First-principles data

DFT (LDA) predicts that In2Ni2Co2CdMg (space group P-4m2) has a net magnetic moment of 0.00 μB per atom.
DFT-r2SCAN gives MnAg2SeO6 (space group R3) (lattice parameters set to Ag2MnTeO6 values) a net magnetic moment of 0.30 μB per atom.